{"formula": "ordered Cs0.5K0.5Br0.5I0.5", "sg": "P4mm, #99", "xc": "PET-OMAD-S (machine-learned potential)", "elastic modulus C44 [GPa]": 3.82, "polycrystalline Poisson's ratio ν (Hill average)": 0.262, "longitudinal wave velocity of the polycrystalline aggregate [km s⁻¹]": 2.293, "aggregate shear-wave velocity V_S [km s⁻¹]": 1.302, "θ_D^el [K]": 120.2}
{"formula": "TiNbO4", "sg": "Cmmm, #65", "xc": "DFT (PBE)", "average volume per atom [A^3/atom]": 11}